Formula, Case, Method, Remark, Result
a-SiO2 with F coverage of 4.1 nm⁻², "surface O atom (bonded to Si, and to Hf of the adsorbate; 0.1 Å below the adsorbate-free surface's top heavy atom) beside reacted Hf(OMe)4 (split into C3H9HfO3 (on O) and CH3O (on Si)), at a coverage of 0.69/nm²", r2SCAN on r2SCAN+rVV10 geometries, "one small patch, and a learned potential made the glass; the surface is metastable, as it has a lower form; other products may be lower", Bader charge on O in the ground state -1.47 e; Bader charge of O with the core hole (hole charge included) -0.82 e
monoclinic hafnium dioxide, "F_O–Sn_Hf center, defect charge -1, O site with CN = 3, host d(O–Hf) = 2.04–2.14 Å", r²SCAN, -, atoms-in-molecules (AIM) charge of one oxygen atom 5.0 Å from the defect's center -1.29 e
germanium, "F_i–O_i center, at the measured lattice, charge -1, atom: O with 2 Ge at 1.79 to 1.80 Å, part of the defect", r²SCAN, -, ground-state Bader charge of O -1.20 e
alpha-aluminium oxide, "Ga_Al–H_i center, net charge +1 e", r²SCAN, -, mean Bader charge on the 2 O atoms in the lower-valued of 2 groups at 2.6 Å from the defect centre -1.67 e; q_Bader(O) for one atom 2.6 Å from the defect center (higher of 2 distinct values at this distance) -1.56 e; atoms-in-molecules (AIM) charge of one aluminum atom 2.7 Å from the defect's center 2.52 e; atoms-in-molecules (AIM) charge of one oxygen atom 3.2 Å from the defect's center -1.56 e; average partial charge from Bader analysis of 2 oxygen atoms 3.4 Å away from the defect center -1.68 e; atoms-in-molecules (AIM) charge of one aluminum atom 3.8 Å from the defect's center 2.52 e